First-principles data

Y4Al2O9 (P21/c) by DFT (LDA) -> ΔEf -3.74 eV/atom